Calculated properties

Q: What does r2SCAN+rVV10 give for the reaction hexyne → C6H10* (in which the surface's Si-N bond parts; hexyne = 3-hexyne) on a-Si₃N₄ surface bearing 4.3 NH₂ groups and 4.3 NH groups per nm² (simulation cell cross-section 1.16 nm²) (remark: not checked against measurements; its edge-sharing tetrahedra may be unusually reactive; one patch of a glass that a learned potential made; the reference surface relaxed to a lower form; the slab has a lower form; the surface rearranged as it relaxed)?
A: The annealed-surface reaction energy, separated reactants to adsorbed products is -1.77 eV.

Q: What does RPBE//rev-vdW-DF2 give for OH adsorbed on Br-precovered Mo(110) with 6.2 Br atoms per nm² (cell cross-section 1.12 nm^2) (remark: the same calculation in rev-vdW-DF2 missed its lab check on clean surfaces)?
A: The formation energy (reference species: H₂O(g), H₂(g)) is -0.64 eV and the ΔΔE_ads vs. clean surface (positive = weaker binding) is 0.24 eV.

Q: What does transition-state theory on ωB97M-V//PBE0-D3(BJ) give for the gas-phase reaction AlCl2(NMe2) → AlHCl2 + MeN=CH2 (remark: not checked against measurements; the saddle lies below the separated products)?
A: The base-10 logarithm of the high-pressure limiting rate constant (in s⁻¹) at 200 °C is -5.0, the base-10 logarithm of the high-pressure limiting rate constant (in s⁻¹) at 300 °C is -1.8 and the base-10 logarithm of the high-pressure limiting rate constant (in s⁻¹) at 400 °C is 0.5.

Task: estimate the r2SCAN+rVV10 result for tetragonal HfO₂ (P42/nmc) with cation sites 6.25% occupied by Mo and 3.12% vacant as charge compensation (zero stress, one Hf₂₉Mo₂O₆₄ special quasirandom structure (SQS)) (remark: not checked against measurements; the tetragonal cell is distorted, and is tetragonal only on average).
Answer: isotropic aggregate bulk modulus, (KV + KR)/2 192 GPa and GH 56 GPa

Task: estimate the ωB97X-D3(BJ) result for gaseous InH2(tBu)⁻ (doublet, anion of: (tert-butyl)dihydridoindium).
Answer: stockholder (Hirshfeld) charge on In -0.09 e, net Hirshfeld charge on each monatomic H ligand of the central In -0.23 e, Hirshfeld (stockholder) charge of the tertiary butyl group -0.45 e, integrated spin density on the In atom (Hirshfeld partitioning) 0.77, Hirshfeld spin population per terminal H on the central In 0.05 and Hirshfeld spin population on the tert-butyl ligand 0.12

Q: What does r2SCAN+SOC + Boltzmann transport with a constant mean free path give for Hf2CuGe4 (Cmcm) (r2SCAN structure, axes c < a < b) (remark: the same calculation in r2SCAN missed its lab check; so anisotropic that a polycrystal's value can lie far from the mean)?
A: The Hall carrier density at 295 K from the absolute value of the average Hall coefficient is 0.735 ×10²² cm⁻³ and the Hall mobility μH at 295 K per nanometer of mean free path is 3.57 cm²/(V s).

Task: estimate the DFT (r2SCAN) result for Sb_Si in Si (most stable geometry for each charge state).
Answer: relaxation volume for q = +1, EF at the VBM 12.0 Å3, ΔV_rel (q = +1, EF = EC) 9.2 Å3, gradient of formation energy against tensile biaxial strain, (001) plane, charge +1, p-type limit (EF at VBM) -92 meV/% and formation energy strain slope, uniaxial tension ∥ [110], q = +1, EF − E_VBM = 0 -43 meV/%

Q: What does r2SCAN-D4//ωB97X-D3(BJ) give for the gas-phase dissociative electron attachment e⁻ + CoCl2Br → CoClBr⁻ + Cl (remark: not checked against measurements)?
A: The thermochemical threshold Eth(0 K) is 0.00 eV.

Q: What does B3LYP-D4/C-PCM give for the fourth transition state in the aqueous cleavage of the Si-N bond of Si(OH)3-NHSiH3 (a cluster model of silicon nitride) by F⁻ (3 further explicit waters, etchant at 1 mol/L, associative path; at this point: Si-N breaks)?
A: The silicon–nitrogen separation along the bond to the leaving group is 2.336 angstrom and the imag. freq. (abs. value) is 167 cm-1.

Task: estimate the DFT-PBEsol result for the band of the bend of SiH bonded to two C and Si (the higher in wavenumber of 2 such; 3 modes per cell) at the reacting site before the step CH3(g) + H* → CH4(g) (at a surface Si atom) on H-covered 3C-SiC(001)-2×1 (supercell cross-section 1.5 nm²) (remark: less sure, as it couples to atoms that were held).
Answer: harmonic vibrational frequency (intensity-weighted average) 707 cm-1

Task: estimate the DFT (r2SCAN) result for an In atom (bonded to 5 O; 3.96 Å from the defect) at interstitial H (charge -1; as a hydroxyl; nearest metals In at 2.5 Å, Zn at 2.6 Å, In at 2.8 Å, Zn at 2.8 Å and Zn at 2.8 Å) in low-density a-InGaZnO₄ model with ρ = 4.75 g·cm⁻³ (remark: such values missed their lab check, which had only other elements; a learned potential made the glass; metals trap two of the electrons, and in HSE06 such forms are almost never as stable as charge +1; includes a lasting rearrangement of the glass).
Answer: ¹¹⁵In quadrupole coupling C_Q (eQV_zz/h) -128 MHz and asymmetry parameter η of the electric field gradient tensor 0.71

Q: What does r2SCAN on HSE06 geometries give for the (C_O + N_O) complex in monoclinic HfO₂ (charge +2, spin 1/2, on the O site with 3 Hf at a mean 2.08 Å and the O site with 3 Hf at a mean 2.08 Å, about C1 symmetry, nucleus: C with 1 N at 1.24 Å and 2 Hf at 2.27 to 2.38 Å, part of the defect and with the most spin)?
A: The spin-up minus spin-down electron count in the atom's Voronoi cell is 0.405 electrons.